WFePd6 [P4/mmm] by vdW-DF2 => density of electronic states g(E) within roughly 0.4 eV on either side of the Fermi level 0.873 states/eV per atom, spin polarisation near the Fermi level -43.14 %, max. atomic spin moment m_s 3.124 μ_B
HfTiSi2O8 [Pm] by mTASK => calculated width of the largest electronic gap close to E_F 2.966 eV, calculated E_LUMO − E_HOMO 2.966 eV
TlHfSe2Cl(010) slab [P21/m], thickness t = 11.3 Å by r2SCAN+rVV10 => conduction band minimum below the vacuum level 3.83 eV
Fe4RhPt [F-43m], neutral Fe-on-Rh antisite (FeRh), 24 atoms/cell by HSE => density of electronic states g(E) within roughly 0.4 eV on either side of the Fermi level 0.452 states/eV per atom, spin polarisation near the Fermi level -50.87 %, total spin magnetic moment of the cell 53.72 μ_B, max. atomic spin moment m_s 3.460 μ_B